DFT results

compound & space group & theory & result \\
\hline
LiGdO2 & Pnma & r2SCAN & ρ 6.30 g/cm3; signed distance to the hull of all other phases (positive above) -1 meV atom⁻¹; E_coh per atom 5.89 eV atom⁻¹ \\
isolated tin in 2-nm-thick HfO2 atop 1.4-nm-thick SiO2 & - & r2SCAN (Freysoldt) & binding energy Eb 0.000 eV; log10 ΔVT [mV] -0.660; log10 gate leakage (A/cm^2) -3.33; log10 of the random telegraph noise in µV 1.94 \\
Si: silicon with 2 C and 1 Ni added, and 1 Si removed, structure 9525a4 & - & PBEsol & energy relative to the starting structure -0.83 eV \\
KAsF6 & R-3 & HSE06 & computed minimum direct band gap 8.15 eV \\